| Compound | Symmetry | Case | Theory | Remark | Result |
|---|---|---|---|---|---|
| Y2PSb | P4/mmm | - | LDA+U | - | volume 24.8 Å3/atom |
| Pd2Au | I4/mmm | - | hybrid DFT (HSE06) | - | DOS within ~0.2 eV of E_F 0.633 states/eV per atom; mean carrier speed at the Fermi energy 5.391 10⁵ m/s |
| TaRh2B4 | Immm | - | DFT-PBEsol | - | formation energy per atom -0.58 eV per atom |
| NiSnO3 | R3c | - | hybrid DFT (HSE06) | not the ground state | computed E_gap 2.71 eV |
| HgAlSBr | P3m1 | same cell size and shape as HgAlSCl | DFT (r2SCAN) | - | computed E_g^dir 2.325 eV |
| Ta3Nb4 | I4/mmm | -0.75% biaxial strain in the (110) plane | r2SCAN+D3(BJ) | - | DOS within ~0.2 eV of E_F 1.394 states/eV per atom; total energy per atom referenced to zero strain 1.493 meV per atom; average in-plane stress (tensile positive) -1.844 GPa |
| La2NiP2 | I4/mmm | - | CHGNet 0.3.0 (machine-learned potential) | without LO-TO splitting | highest-frequency Γ mode without LO–TO splitting 364 cm-1 |
| InHgF3 | Pm-3m | - | PET-MAD-S 1.6 (machine-learned potential) | - | volume 18.6 Å3/atom |